We ran r2SCAN meta-GGA on the La-Mn-Ni compound LaMnNi2 (P63/mmc, no. 194) and found that its volume is 18.5 Å³ per atom.

We ran r2SCAN meta-GGA on the Nb-Pd compound Nb5Pd (Cmmm, no. 65) (no spin) and found that its volume is 17.5 Å³ per atom.

When Rb2Ba3Fe4WO13 (P63mc, no. 186) is calculated with r²SCANh, the volume is 15.2 Å³ per atom.

We ran r²SCAN+rVV10 on Cd4AlPTe4 (P21, no. 4) and found that its volume is 31.1 Å³ per atom.